Simulation summary

[transition-state theory on r2SCAN+rVV10] α-cristobalite SiO2(101) with 4.9 single silanols per nm², reaction O-H* + AlEt3 → O-AlEt2* + C2H6 (first ligand exchange), 1.63 nm² cell (remark: this method missed its lab check on barriers): log10 of the rate constant in s⁻¹ from the adsorbed state at 100 °C = 6.6, log10 of the rate constant in s⁻¹ from the adsorbed state at 200 °C = 7.9, log10 of the rate constant in s⁻¹ from the adsorbed state at 300 °C = 8.7, log10 of the rate constant in s⁻¹ from the adsorbed state at 400 °C = 9.3
[transition-state theory on HSE06-D3(BJ)//r2SCAN+rVV10 with a ωB97M-V cluster correction] H/Si(110) at a coverage of one H on every top-layer Si atom, etch step (*Si)(*SiH)2SiH + H2O(g) + H2O(g) → (*Si)(*SiH)SiH(OH) + *SiH2 + H2O(g) (H2O breaking the Si-Si chain bond, with a second H2O as the proton's relay), 1.25 nm² surface cell (remark: r2SCAN+rVV10 missed its lab check on barriers; a lower path may exist): log10 of the rate constant in s⁻¹ for reaction from the adsorbed state at 25 °C = -24.1, log10 of the rate constant in s⁻¹ for reaction from the adsorbed state at 250 °C = -10.0, log10 of the rate constant in s⁻¹ for reaction from the adsorbed state at 600 °C = -2.7
[transition-state theory on HSE06-D3(BJ)//r2SCAN+rVV10] clean Si(001)-(2×1), reaction SiH4(g) → SiH3* + H* (dissociative adsorption; SiH3 goes to the Ge atom and H to the Si atom) at neighbouring atoms of two dimers in one row (bare Si and bare Ge), 2.36 nm² surface cell (remark: r2SCAN+rVV10 missed its lab check on barriers; a state with two lone dangling bonds may have a lower, spin-polarized form): log10 of the rate constant in s⁻¹ from the adsorbed state at 800 °C = 9.5, log10 of the rate constant in s⁻¹ from the adsorbed state at 1000 °C = 10.0